HSE06 gives cesium sodium scandium chloride double perovskite (on the lattice of Cs2NaTbCl6) a calculated lowest direct band-gap energy E_dir of 5.544 eV.
HSE06 predicts that Nb2MgS4 (#44) (at 4 GPa) has a calculated lowest direct band-gap energy E_dir of 1.086 eV.
PBE0-1/3 gives zinc pyroarsenate (Zn2As2O7) (#2) a calculated lowest direct band-gap energy E_dir of 5.990 eV and a median energy of optical transitions of 13.49 eV.
mBJ gives C12H14Cl2N2O8 (P-1) a calculated lowest direct band-gap energy E_dir of 4.148 eV.
HSE06 predicts that Ag2BaGeSSe3 (#8) (-0.75% uniaxial strain along [100]) has a calculated lowest direct band-gap energy E_dir of 1.674 eV, an energy relative to the unstrained structure of 0.085 meV atom⁻¹ and a uniaxial tensile stress (negative in compression) of -0.171 GPa.
PBEsol gives VNaBr6 (#216) (remark: doubtful: the gap is so narrow that the bands may be crossed or inverted) a calculated lowest direct band-gap energy E_dir of 0.089 eV.
HSE12 gives SrHOBr (#186) a calculated lowest direct band-gap energy E_dir of 6.163 eV and a m_h* (harmonic average over directions) of 1.339 m_0.
LDA gives selenium monosulfide (SeS) (#1) (+2% biaxial strain in the (001) plane) a calculated lowest direct band-gap energy E_dir of 1.956 eV.
HSE06 gives MgHg3S2Se2 (#35) a calculated lowest direct band-gap energy E_dir of 0.990 eV and a median energy of optical transitions of 4.762 eV.
HSE06 gives CuAuBi2Te6 (Cm) (+2.4% uniaxial strain along [001]) a calculated lowest direct band-gap energy E_dir of 0.590 eV, an energy relative to the unstrained structure of 2.886 meV atom⁻¹ and a uniaxial tensile stress (negative in compression) of 1.124 GPa.
DD-r2SCANH+SOC gives Na6H2ClF3 (Cm) a calculated lowest direct band-gap energy E_dir of 7.451 eV.
SCC-DFTB+LJ (tight binding) gives C26H10N4 (#2) (at 8 GPa) a calculated lowest direct band-gap energy E_dir of 0.894 eV.
SCAN+rVV10 gives Bi2CaLi2Na2 (#166) a calculated lowest direct band-gap energy E_dir of 0.740 eV.
HSE06 predicts that zinc monoxide (ZnO) (+1.5% shear strain between [11-20] and [1-100]) has a calculated lowest direct band-gap energy E_dir of 2.454 eV, a m_h* (harmonic average over directions) of 0.722 m_0, an energy relative to the unstrained structure of 0.393 meV atom⁻¹ and a shearing stress of 0.683 GPa. In experiments on unstrained ZnO (P63mc), the band gap is 3.44 eV (0 K). In experiments on unstrained ZnO (wurtzite, P63mc), the hole mass is 0.59 m_e.
B3PW91 predicts that BiScO3 (#9) (+1.5% uniaxial strain along [001]) has a calculated lowest direct band-gap energy E_dir of 4.375 eV.
vdW-DF2 gives Zn3CdGa2N2O4 (P1) (-0.75% uniaxial strain along [100]) a calculated lowest direct band-gap energy E_dir of 0.981 eV.
HSE06 gives HgCdS2 (#33) (-1.5% biaxial strain in the (001) plane) a calculated lowest direct band-gap energy E_dir of 1.271 eV, a m_h* (harmonic average over directions) of 0.315 m_0, an energy relative to the unstrained structure of 3.590 meV atom⁻¹ and a mean in-plane normal stress in the tension-positive convention of -1.494 GPa.
HSE06 predicts that InHg2LiSe2S2 (#81) (-1% biaxial strain in the (001) plane) has a calculated lowest direct band-gap energy E_dir of 1.519 eV.
PBEsol gives Cs6OTe2 (#164) (at 0.5 GPa) a calculated lowest direct band-gap energy E_dir of 1.967 eV.
SCAN+rVV10 predicts that AuK5O2Se (#123) has a calculated lowest direct band-gap energy E_dir of 1.652 eV.
HSE06+D3 gives carbon bisulfide (CS2) (#136) a calculated lowest direct band-gap energy E_dir of 4.064 eV.
PBEsol0+SOC predicts that Sn2H6Cl5SeTa (#36) has a calculated lowest direct band-gap energy E_dir of 4.034 eV.
HSE06 gives PbMg2S3 (#164) a calculated lowest direct band-gap energy E_dir of 2.630 eV.
HLE17 predicts that K2Sb2TeSe3 (#1) (on the lattice of Rb2Sb2TeSe3) has a calculated lowest direct band-gap energy E_dir of 2.033 eV.